## gallium(II) telluride, ultrathin sheet
PET-OMAD-S (machine-learned potential) results
mean 2D Young's modulus: 54.45 N/m

## PbSn2Se3 in P-3m1, #164, -3% axial strain in the [0001] direction
DFT (PBEsol) results
avg. transverse strain ε_T: 1.091 %